Simulation summary

We ran harmonic transition-state theory on r²SCAN+rVV10//rev-vdW-DF2 on the reaction NHNH* → NHN* + H* on Ru(10-11) (remark: the same calculation in rev-vdW-DF2 missed its lab check on barriers) and found that its base-10 logarithm of the forward reaction rate constant in s⁻¹ at 200 °C is 4.2, its base-10 logarithm of the forward reaction rate constant in s⁻¹ at 300 °C is 5.9, its base-10 logarithm of the forward reaction rate constant in s⁻¹ at 400 °C is 7.0, its log10 of the backward rate constant in site⁻¹ s⁻¹ at 300 °C and unit coverages is 2.6 and its log10 of the reactive sticking coefficient at 300 °C is 0.0.
We ran harmonic transition-state theory on r²SCAN+rVV10//rev-vdW-DF2 on the dissociation of adsorbed HCOOH into adsorbed HCOO and H on Cl-precovered Mo(110) (8.9 Cl atoms per nm²) (in-plane cell area 1.12 nm²) (remark: the same calculation in rev-vdW-DF2 missed its lab check on clean surfaces' barriers; the layer rearranges into a higher form than its reference, and a lower one may exist) and found that its base-10 logarithm of the forward reaction rate constant in s⁻¹ at 200 °C is 8.6, its base-10 logarithm of the forward reaction rate constant in s⁻¹ at 300 °C is 9.0, its base-10 logarithm of the forward reaction rate constant in s⁻¹ at 400 °C is 9.2 and its log10 of the backward rate constant in site⁻¹ s⁻¹ at 300 °C and unit coverages is 5.3.